Task: estimate the HSE06+D3(BJ) result for Mg_In in GaInSe3 (P2_1/m, no. 11) (1/8 substitution).
Answer: theoretical occupied-unoccupied gap 0.000 eV

Task: estimate the GW (G₀W₀@r²SCAN) result for Cs_K in MnNaK2Cl6 (I4/m, no. 87) (1/6 substitution).
Answer: theoretical occupied-unoccupied gap 2.732 eV

Q: What does LDA give for a neutral Se-on-Te antisite (site 1 of 5) in Cd6SeTe5 (P3m1) (36-atom cell)?
A: The theoretical occupied-unoccupied gap is 0.189 eV.

Q: What does HSE06 give for Pb_Fe in FeTlK2O4 (I-4, no. 82) (1/4 substitution) (remark: not the ground state)?
A: The theoretical occupied-unoccupied gap is 0.422 eV, the M_tot per cell is 14 Bohr magnetons and the maximum local spin moment is 4.082 Bohr magnetons.

Q: What does HSE06 give for Au_Ta in M'-lutetium orthotantalate (P2/c, no. 13) (1/4 substitution)?
A: The theoretical occupied-unoccupied gap is 3.147 eV.

Q: What does DD-r²SCANH give for a neutral Sn interstitial in SnGe4O9 (C2) (28-atom cell)?
A: The theoretical occupied-unoccupied gap is 1.209 eV.

Task: estimate the r²SCANh result for SC16 GaAs (Pa-3).
Answer: theoretical occupied-unoccupied gap 0.185 eV

Q: What does HSE06+D3(BJ) give for a vanadium-for-Si substitution in CdI2-type silicon(IV) sulfide (1/9 substitution)?
A: The theoretical occupied-unoccupied gap is 0.870 eV, the M_tot per cell is 1 Bohr magnetons and the maximum local spin moment is 1.090 Bohr magnetons.

Q: What does HSE06+D3(BJ) give for Nb_Hf (site 2 of 4) in SnHf4S3Se7 (P3m1, no. 156) (1/12 substitution)?
A: The theoretical occupied-unoccupied gap is 0.308 eV, the M_tot per cell is 1 Bohr magnetons and the maximum local spin moment is 0.717 Bohr magnetons.

Q: What does PBEsol give for Cl_O (3-fold site) in SnCoNa2O4 (P2/m, no. 10) (1/16 substitution)?
A: The theoretical occupied-unoccupied gap is 0.000 eV.

Q: What does GFN1-xTB (tight binding) give for 1T-TiS2 (P-3m1) (remark: doubtful: it relaxed to a cell whose proportions differ from the given one's by over 8%)?
A: The theoretical occupied-unoccupied gap is 0.000 eV.

Task: estimate the LDA result for Al substituting for Zn (site 2 of 3) in Hg5Zn3Te8 (P1) (1 in 6).
Answer: theoretical occupied-unoccupied gap 0.000 eV